HSE06 hybrid DFT gives Ca3CrN4 (Pmn21) a calculated bandgap energy of 2.8 eV.